Calculated properties

Crystal	Space group	Case	Functional	Remark	Result
cubic Y₃Al	Pm3̄m	-	r2SCAN+SOC	-	DOS near EF (about ±0.2 eV) 1.172 states/eV per atom; average Fermi velocity 3.144 10⁵ m/s
monoclinic MgBi₂O₄ (010)	C2/m	5.0 Å slab	HSEsol	-	E_vac − E_VBM 5.7 eV
TaPtS2Se2	-	sheet	PBEsol	-	DOS near EF (about ±0.4 eV) 0.481 states/eV per atom
orthorhombic Fr₂Ni₃Te₄ (110)	Fmmm	5.7 Å slab	BEEF-vdW	doubtful: it includes the strain energy of another functional's geometry	specific surface energy 0.4 J/m2
triclinic VNi₄Ga	P1̄	-	PBEsol	doubtful: it relaxed to a cell whose proportions differ from the given one's by over 8%	bulk modulus K 214 GPa
tetragonal Au₃InSb₂ (001)	I4/mmm	8.6 Å slab	LDA	-	E_vac − EF 4.9 eV
Rh	R-3m	(0001) surface, 4.4 Å film	PBEsol	-	DOS near EF (about ±0.2 eV) 1.772 states/eV per atom
hexagonal YRhZn	P6̄2m	-	MACE-MPA-0 (machine-learned potential)	-	G_Hill 32.07 GPa; polycrystalline Young's modulus (Hill) 85.19 GPa; single-crystal elastic constant C11 115.8 GPa; single-crystal elastic constant C12 53.12 GPa; single-crystal elastic constant C13 73.62 GPa; single-crystal elastic constant C33 113.8 GPa
tetragonal Au₂In₂SnSb	P4̄m2	Ge_Sb, substituted fraction x = 1/4	LDA	-	DOS near EF (about ±0.4 eV) 0.414 states/eV per atom
monoclinic In₆GaP₅As₂	Cm	neutral As_P (site 4 of 5), relative to the pure elements, supercell of 42 atoms	r2SCAN+D3(BJ)	-	formation energy E_f 0.1 eV
monoclinic LaBrI₂ (110)	P2₁/m	11.6 Å slab	BLYP+D3(BJ)	-	E_vac − E_VBM 5.9 eV
orthorhombic Ag₂GeS₂Se	Cmc2₁	-	LAK	doubtful: it includes the strain energy of another functional's geometry	heat of formation -0.4 eV atom⁻¹
tetragonal La₄Cu₄O₄SSe₃	P4mm	neutral Va_O, relative to the pure elements, supercell of 32 atoms	LDA	doubtful: it includes the strain energy of another functional's geometry	formation energy E_f 6.6 eV
CaLa2CSn	P2/m	-	HSE06	-	DOS near EF (about ±0.4 eV) 0.167 states/eV per atom
monoclinic Ca₅As₄P₄ (010)	C2/m	6.0 Å slab	r2SCAN+D3(BJ)	-	electron affinity χ 2.0 eV
triclinic ordered Ta₁.₅Nb₀.₅O₅	P1	neutral Va_Ta (site 1 of 3), relative to the pure elements, supercell of 28 atoms	r2SCAN	-	formation energy E_f 14.4 eV
HCoOCl	P63mc	Fe substituting for Co, 5.56% Fe	optPBE-vdW	-	total magnetic moment per cell 55 Bohr magnetons; maximum local spin moment 3.678 Bohr magnetons
orthorhombic ordered Sc₀.₆Ga₀.₂Al₀.₂N	Imm2	-	SCAN+rVV10	-	CBM effective mass 0.37 m_e
TaRh	Pmma	W substituting for Ta (site 1 of 2), 1 in 12	r2SCAN	-	substitution energy E_sub 0.7 eV
trigonal BaMgAu₂Al₂ (112̄0)	P3̄m1	6.7 Å slab	PET-MAD-S 1.6 (machine-learned potential)	-	specific surface energy 0.9 J/m2
tetragonal CoAl₅	I4/mcm	neutral Al_Co, 24 atoms/cell	OFR2	-	DOS near EF (about ±0.4 eV) 0.346 states/eV per atom
monoclinic Al₅GaSi₆P₆	Cm	-	PET-OMat-S (machine-learned potential)	-	heat of formation -0.4 eV atom⁻¹
monoclinic ordered Li₂SiSe₀.₅S₂.₅	Cm	-	PET-OMAD-S (machine-learned potential)	-	shear sound speed (polycrystalline) 2.651 km/s; Debye temperature from elastic wave velocities 326.4 K
anti-ReO3-type trisodium nitride	-	neutral Va_Na, 32-atom cell, N-rich growth conditions	optB88-vdW	doubtful: it includes the strain energy of another functional's geometry	formation energy E_f 2.0 eV
RbGeF2Cl	P21/m	-	optB88-vdW	-	computed direct gap Eg,dir 3.904 eV
monoclinic Ag₂CdSiS₃Te (010)	Cm	15.7 Å slab	rev-vdW-DF2	-	E_vac − E_VBM 5.8 eV
orthorhombic HfGeSi₂O₈	Cmm2	-	HISS	-	CBM effective mass 0.52 m_e
monoclinic GeSbTe₃	P2₁/m	two-dimensional (2D) nanosheet, 1-layer	r2SCAN+rVV10	-	heat of formation 0.0 eV atom⁻¹
trigonal HfPt₂O₆ (112̄0)	P3̄1m	10.4 Å slab	HISS	-	E_vac − E_VBM 8.0 eV
monoclinic KTl₂Br₃	C2/m	Cl_Br (site 2 of 2), substituted fraction x = 1/15	AM05	-	computed widest gap in the density of states around EF 3.041 eV; computed gap between the highest occupied and lowest unoccupied levels 3.041 eV
monoclinic NiVO₄ (110)	C2/m	10.5 Å slab	PBEsol	-	specific surface energy 0.6 J/m2
trigonal BaTaRhO₆ (112̄0)	P312	5.3 Å slab	LDA	-	electron affinity χ 5.6 eV